crystal & method & depth of the first electron [eV] & relaxation energy of the first electron [eV] & optical depth of the first electron [eV] & correlation energy U [eV] & binding energy [eV] \\
\hline
monovacancy in the polar HfO$_{2}$ polymorph (3-fold coordinated site, Δμ(O) = −2 eV) & VASP (HSE06 single points, Freysoldt) & 2.49 & 1.24 & 3.72 & 0.486 & 0.000 \\